Computed values

the trigonal AlGe₂Se (0001) surface (P3̄m1) was studied in r2SCAN+rVV10, where its VBM depth below vacuum equals 4.4 eV. The (010) surface of KNa5As2 (Immm) was studied in r2SCAN+rVV10, where its VBM depth below vacuum equals 2.6 eV. Within r2SCAN+rVV10, the (102) surface of Li2MgSe2 (P42/nmc) is found to have a VBM depth below vacuum of 4.6 eV. Within r²SCAN, the (0001) surface of Ag2MgHf3Se8 (R-3m) is found to have a VBM depth below vacuum of 5.0 eV. the tetragonal RbCeSnSe₄ (101) surface (P4/nbm) was studied in r²SCAN, where its VBM depth below vacuum equals 4.6 eV. Within r²SCAN, the (10-1) surface of Rb3Er2SbS6 (C2/m) (remark: 4f levels left out) is found to have a VBM depth below vacuum of 4.3 eV. the monoclinic RaCu₂ThS₄ (001) surface (P2₁) was studied in r²SCAN, where its VBM depth below vacuum equals 3.1 eV. the hexagonal TiSnO₃ (0001) surface (P6₃22) was studied in r2SCAN+rVV10, where its VBM depth below vacuum equals 4.9 eV.